Simulation summary

B2GP-PLYP-D3(BJ)//ωB97X-D3(BJ) predicts that the gas-phase dissociation CH2NHMe → MeN=CH2 + H (parent molecule: methylaminomethyl radical) (remark: not checked against measurements) has a bond dissociation energy at 0 K of 1.46 eV.